| Crystal | System | Method | Remark | Result |
|---|---|---|---|---|
| GaN(101̄0) with a SrVO₃ overlayer | - | r²SCAN | - | interface energy 0.92 J/m² |
| TiSi(101)/Si(001) contact with Te dopant atoms on interfacial Si sites | sheet concentration of 1.69×10¹⁴ atoms/cm² | HSE | a nearly equal site gives another shift; a lone dopant may differ; an idealized interface; the same calculation in r2SCAN failed its lab check | energy relative to the main interface site (in place of Si, in the interior of Si) 1.41 eV; energy relative to the main interface site (in place of Si, in the third atomic layer of Si) 0.74 eV; energy relative to the main interface site (in place of Si, in the second atomic layer of Si) 0.19 eV; energy relative to the main interface site (in place of Si, in the first atomic layer of TiSi) 0.00 eV; energy relative to the main interface site (in place of Si, in the interior of TiSi) 1.61 eV |
| fluorite-type NiSi₂(110) contact on hexagonal AlN(112̄0) | - | r²SCAN+rVV10 with HSE06 band edges | this method failed a lab check: a barrier's change between two metals on one substrate | electron barrier 1.94 eV; hole barrier 3.70 eV |
| cubic YSb(100)/zircon-type HfSiO₄(110) junction | - | r²SCAN+rVV10 | - | shortest distance across 2.24 Å; interface dipole -0.26 eV |
| rhombohedral CuRhO₂(101̄4)/orthorhombic KO(010) heterostructure | - | r²SCAN+rVV10 with HSE06 band edges | - | valence offset (film less substrate) 0.00 eV; conduction offset (film less substrate) -1.94 eV |
| BAs(001) with an Y₃Au₂ overlayer | - | r²SCAN | - | interface energy -1.22 J/m² |
| orthorhombic NiGe(101) contact on rhombohedral RbLuS₂(0001) | - | r²SCAN+rVV10 with HSE06 band edges | this method failed a lab check: a barrier's change between two metals on one substrate | electron barrier 3.00 eV; hole barrier 0.23 eV |
| orthorhombic PtSi(100) contact on monoclinic As₂Te₃(001) | - | r²SCAN+rVV10 with HSE06 band edges | this method failed a lab check: a barrier's change between two metals on one substrate | electron barrier 0.26 eV; hole barrier 0.41 eV |
| cubic Bi₄Si₃O₁₂(100)/cubic SrTe(100) heterostructure | - | r²SCAN+rVV10 with HSE06 band edges | - | valence offset (film less substrate) -2.84 eV |
| interface of Ba₀.₅Sr₀.₅Ti₀.₅Ge₀.₅O₃ with K₀.₅Ag₀.₅TaO₃ on SrTiO₃(001) | - | a dielectric-dependent hybrid + SOC | - | hole barrier from the first layer into the second -0.096 eV; calculated first layer's gap 4.529 eV; calculated second layer's gap 3.496 eV |
| trigonal TiTe₂(0001)/rhombohedral CaCO₃(0001) junction | - | r²SCAN+rVV10 | this method failed a lab check: work of separation | work of separation 0.22 J/m² |
| Ga in place of Si at the interface of C49-TiSi2(021) on Si(110) | 1.19×10¹⁴ per cm² | r²SCAN | the contact is strongly strained; the reference site may not be converged; an idealized interface; this method failed its lab check | segregation energy (from the interior of Si) -0.98 eV; segregation energy (from the interior of C49-TiSi2) -0.24 eV; partition energy (inside C49-TiSi2 less inside Si) -0.75 eV |